According to r²SCAN, hexagonal Sc₃CuC₂ (space group No. 194) has an interband ε2 (3 eV) of 8.4 and an interband ε2 (5 eV) of 5.6.
At the r²SCAN level, trigonal Ag₃Ga₆Al (space group No. 164) shows an interband ε2 (3 eV) of 11 and an interband ε2 (5 eV) of 2.4.
According to r²SCAN, K3Na4Hg4 (space group Immm) has an interband ε2 (0.5 eV) of 53, an interband ε2 (0.75 eV) of 32, an interband ε2 (1 eV) of 25, an interband ε2 (1.25 eV) of 23, an interband ε2 (1.5 eV) of 14 and an interband ε2 (2 eV) of 5.5.
According to r²SCAN, tetragonal SrCu₉Ge₄ (space group No. 140) has an interband ε2 (0.5 eV) of 36, an interband ε2 (0.75 eV) of 44, an interband ε2 (1 eV) of 51, an interband ε2 (1.25 eV) of 48, an interband ε2 (1.5 eV) of 37 and an interband ε2 (2 eV) of 30.
According to r²SCAN, cubic ordered Hf₀.₂₅Zr₀.₇₅C (space group No. 221) has an interband ε2 (0.5 eV) of 31, an interband ε2 (0.75 eV) of 32, an interband ε2 (1 eV) of 25, an interband ε2 (1.25 eV) of 20, an interband ε2 (1.5 eV) of 18 and an interband ε2 (2 eV) of 15.
At the r²SCAN level, tetragonal Y₂Cu₃AgAl₄ (space group No. 115) shows an interband ε2 (3 eV) of 9.8 and an interband ε2 (5 eV) of 8.1.
According to r²SCAN, Zn2In2Ga15 (space group R-3m) has an interband ε2 (3 eV) of 9.5 and an interband ε2 (5 eV) of 2.1.
At the r²SCAN level, Zr3NiGa3 (space group C2/m) shows an interband ε2 (0.5 eV) of 78, an interband ε2 (0.75 eV) of 46, an interband ε2 (1 eV) of 30, an interband ε2 (1.25 eV) of 21, an interband ε2 (1.5 eV) of 20 and an interband ε2 (2 eV) of 15.
At the r²SCAN level, colusite Cu₁₃Ge₃MoS₁₆ shows an interband ε2 (3 eV) of 5.4 and an interband ε2 (5 eV) of 6.9.
According to r²SCAN, CaAu5Zn (space group I-4m2) has an interband ε2 (3 eV) of 6.7 and an interband ε2 (5 eV) of 5.6.
At the r²SCAN+rVV10 level, monoclinic Ba₅Au₂N₂ (space group No. 12) shows an interband ε2 (3 eV) of 6.0 and an interband ε2 (5 eV) of 4.4.
According to r²SCAN, rhombohedral ordered Ba₀.₇₅Sr₀.₂₅Al₂ (space group No. 160) has an interband ε2 (3 eV) of 12 and an interband ε2 (5 eV) of 4.6.